DFT results

HISS run on PuRh3 in Pm-3m, (111) facet, d_slab = 6.8 Å (remark: doubtful: the cells may be in different spin or electronic states, so their differences needn't come from the stated change) finished: work function = 3.7 eV
HSE06 run on Sr4ZnIn3 in P4/mmm, (110) facet, d_slab = 13.9 Å finished: work function = 3.0 eV
PBEsol run on Fe4ZnGa in C2/m, (100) facet, d_slab = 7.0 Å (remark: doubtful: the cells may differ in a second way, such as a distortion that only some of them made, so their differences needn't come from the stated change) finished: work function = 4.7 eV
TASK run on Hf4ZrS4Se6, substitutional antimony impurity at the selenium site (site 4 of 6) in a sheet, 8.33% Sb doping (remark: doubtful) finished: work function = 5.6 eV
HSE06 run on Sr3Zn2Sn4 in C2/m, (010) facet, d_slab = 9.3 Å finished: work function = 3.4 eV
HSE06 run on Pb2SnSSe2 in P-3m1, (11-20) facet, d_slab = 6.3 Å finished: work function = 4.0 eV
PBEsol run on Zr2RhNi6 in C2/m, (001) facet, d_slab = 18.0 Å finished: work function = 4.9 eV
r2SCAN run on La3Pt2CuIn3 in P-62m, (10-10) facet, d_slab = 20.0 Å finished: work function = 2.7 eV
PBEsol run on Sc2PtPd in Fm-3m, (110) facet, d_slab = 9.2 Å finished: work function = 3.7 eV
PBEsol run on GdPd2Si in Pnma, (100) facet, d_slab = 7.3 Å finished: work function = 4.6 eV
HISS run on CoCu6Al in R-3m, (11-20) facet, d_slab = 10.1 Å (remark: doubtful) finished: work function = 4.7 eV
r2SCAN run on YNbSn in P4/nmm, (100) facet, d_slab = 8.3 Å finished: work function = 3.7 eV
rev-vdW-DF2 run on PdZn5 in Amm2, (110) facet, d_slab = 3.5 Å finished: work function = 4.5 eV
HSE06 run on Ba2Au6ZnGa in R-3m, (11-20) facet, d_slab = 10.3 Å finished: work function = 4.0 eV
PBEsol run on ZrSn2Se6, substitutional phosphorus impurity at the selenium site in a sheet, site fraction 1/24 finished: work function = 6.0 eV
PBEsol run on BaMgCu in P4/nmm, (101) facet, d_slab = 7.8 Å finished: work function = 3.3 eV
mBEEF run on Ba2SnBi2 in Immm, (001) facet, d_slab = 10.2 Å finished: work function = 1.7 eV
r2SCAN run on CrSi in P4/nmm, (101) facet, d_slab = 10.3 Å finished: work function = 4.8 eV; vs measured: CrSi (P213): work function 3.47 eV (298 K)
r²SCAN+SOC run on Au2Ga2Sb in P63/mmc, (0001) surface, 12.8 Å film finished: work function = 4.3 eV
PBEsol run on W2Fe3Si in P63/mmc, (10-10) facet, d_slab = 4.1 Å finished: work function = 4.7 eV
r²SCAN+SOC run on Nb2Si in I4/mcm, (101) facet, d_slab = 7.8 Å finished: work function = 3.9 eV
PBEsol run on CaIr2RhAl4 in R-3m, (10-10) facet, d_slab = 4.9 Å finished: work function = 3.9 eV
LDA run on In5Sn in R32, (10-10) facet, d_slab = 9.9 Å finished: work function = 4.0 eV
BEEF-vdW run on MgNi2In, (10-10) film, about 11 Å thick (on the ordered crystal's own axes) finished: work function = 4.6 eV
PBEsol run on V8Pt in I4/mmm, (101) facet, d_slab = 5.7 Å finished: work function = 3.9 eV
HSE06 run on ZrAuGa in P-6m2, (11-20) facet, d_slab = 4.3 Å finished: work function = 4.3 eV
WC run on La4Ag2O in I4/mmm, (001) facet, d_slab = 15.1 Å finished: work function = 1.6 eV
LDA run on SrAs in P-6m2, (11-20) facet, d_slab = 14.4 Å finished: work function = 2.8 eV
r2SCAN run on Sr2Cu in I4/mmm, (110) surface, 8.0 Å film finished: work function = 2.5 eV
LDA run on ZrNbAlC in P-3m1, (11-20) surface, 8.0 Å film finished: work function = 3.5 eV
WC run on Zr2TiN2 in C2/m, (010) facet, d_slab = 6.9 Å finished: work function = 2.8 eV
r2SCAN run on MgYPt2, (110) film, about 7 Å thick, with Cd for the outermost Mg finished: work function = 3.9 eV